Simulation summary

With r²SCAN, we obtain for Hf2CN (Pmmn) an enthalpy of formation of -1.6 eV/atom. With PET-MAD-S 1.6+D3(BJ) (machine-learned potential), we obtain for Cd5ZnSe2S2Te2 (Cm) an enthalpy of formation of -0.7 eV/atom.